formula, case, functional, remark, result
5-layer stack of MoS2 in AbA BcB CaC AbA BaB stacking, "sites lettered from the bottom, anions in capitals", optB86b-vdW, not checked against measurements, VBM relative to the vacuum level above -5.548 eV; CBM vs. vacuum (top surface) -4.602 eV
AbA BcB CbC polytype of 3-layer WSe2, "sites lettered from the bottom, anions in capitals", optB86b-vdW, not checked against measurements, VBM relative to the vacuum level above -5.111 eV; CBM vs. vacuum (top surface) -3.930 eV
4-layer stack of H-MoTe2 in AbA BcB CaC BcB stacking, "sites lettered from the bottom, anions in capitals", rev-vdW-DF2 with spin-orbit coupling, not checked against measurements, valence band maximum at the K point with respect to the top-surface vacuum level -4.898 eV; layer 1 contribution to the VBM (layers counted from the bottom) 0.00 %; layer 2 contribution to the VBM (layers counted from the bottom) 2 %; layer 3 contribution to the VBM (layers counted from the bottom) 96 %; layer 4 contribution to the VBM (layers counted from the bottom) 2 %; CBM at 0.63 of Γ→K vs. vacuum (top surface) -4.116 eV
5-layer stack of WS2 in AbA BcB CbC BaB AbA stacking, "sites lettered from the bottom, anions in capitals", HSE06 on r2SCAN+rVV10 geometries, not checked against measurements, Γ-point valence band edge referenced to the upper vacuum level -5.562 eV; layer 1 contribution to the VBM (layers counted from the bottom) 3 %; layer 2 contribution to the VBM (layers counted from the bottom) 18 %; layer 3 contribution to the VBM (layers counted from the bottom) 35 %; layer 4 contribution to the VBM (layers counted from the bottom) 35 %; layer 5 contribution to the VBM (layers counted from the bottom) 9 %
parallel-stacked bilayer MoSe2 in AbA BcB registry, "under a vertical pressure of 0.5 GPa, sites lettered from the bottom, anions in capitals", optB86b-vdW, not checked against measurements, VBM relative to the vacuum level above -5.298 eV; CBM vs. vacuum (top surface) -4.146 eV
a 3-layer stack of α-In2Se3 (fourfold side down) in AbBcA CbBaC AbBcA stacking, "sites lettered from the bottom, anions in capitals", rev-vdW-DF2, "not checked against measurements; rough, as the gap is nearly or fully closed", VBM relative to the vacuum level above -6.480 eV; CBM vs. vacuum (top surface) -6.562 eV
a 5-layer stack of BN in Ab Bc Ca Bc Ab stacking, "sites lettered from the bottom, anions in capitals", rev-vdW-DF2, not checked against measurements, VBM relative to the vacuum level above -6.038 eV; CBM vs. vacuum (top surface) -1.930 eV
"stack of α-In2Se3-type Ga2Se3 (fourfold side down), α-In2Se3-type Ga2Se3 (fourfold side up) and α-In2Se3-type Ga2Se3 (fourfold side down) (bottom to top) in AbBcA BcAaB AbBcA stacking", "sites lettered from the bottom, anions in capitals", rev-vdW-DF2 with spin-orbit coupling, not checked against measurements, VBM with respect to the top-side vacuum level (at 0.33 of the way from Γ to M) -6.129 eV; layer 1 contribution to the VBM (layers counted from the bottom) 50 %; layer 2 contribution to the VBM (layers counted from the bottom) 49 %; layer 3 contribution to the VBM (layers counted from the bottom) 1 %; CBM energy at the Γ point referenced to the top-surface vacuum level -5.530 eV; fraction of the CBM state localized on layer 1 from the bottom 25 %